Simulation summary

Formula, Symmetry, System, Method, Remark, net magnetization [Bohr magnetons per atom]
Cr4AgZnTe2Se6, R3m, -, HSE06, -, 0.81
(010) Li2UBr6 surface, C2/m, 11.7 Å thick film, PBEsol, -, 0.22
(100) CrFe2Pd8 surface, C2/m, 13.2 Å thick film, HSE06, not the ground state, 1.15
KNaMnH6, F-43m, -, mTASK, -, 0.33
ScInMnSe3, Cmcm, -, HSE06, not the ground state, 0.83
(010) double perovskite Ca2FeOsO6 surface, P21/c, 8.3 Å thick film, PBEsol, doubtful, 0.20
TaMn3Cr2, Cmmm, -, r2SCAN, doubtful, 0.36
Ti4CrAlN2, P-6m2, -, PBEsol, -, 0.29